DFT results

an O vacancy near the interface of orthorhombic Hf0.5Zr0.5O2(100) on amorphous Al2O3, 0.7 Å into the amorphous Al2O3 from interface 1 | TASK (remark: one site in one model; a lower structure may be missing; the same calculation in HSE06 missed its lab check) | transition level above valence band of orthorhombic Hf0.5Zr0.5O2 (+2/+1) 3.94 eV